hemimorphite (Zn4Si2O7(OH)2·H2O) by HSE06 hybrid DFT => theoretical least direct gap 5.49 eV
Cu5Au4Al (No. 83), (121) face by r2SCAN meta-GGA => work function 4.93 eV
Sr5LaO6 (No. 12) by r2SCAN meta-GGA => net moment 0.00 μB per atom
kesterite Na2ZnSnS4 by r2SCAN meta-GGA => density 3.03 g/cm³, energy above competing phases 29 meV/atom, cohesive energy 3.32 eV/atom
AgBi4Te7 (No. 164), (0001) face by the study of adsorption in HSE06 (starting from r2SCAN+D4's structures) => adsorption energy of CO by HSE06 0.00 eV
alpha-silver antimony sulfide (No. 15), (31-2) face by r2SCAN meta-GGA => surface energy 0.29 J/m²
VZn2Al (P4/mmm) by r2SCAN meta-GGA => energy of formation -0.20 eV per atom
tribarium silicate (No. 140) by G0W0 from r2SCAN, before the exciton => theoretical band gap by G0W0, before the exciton 5.73 eV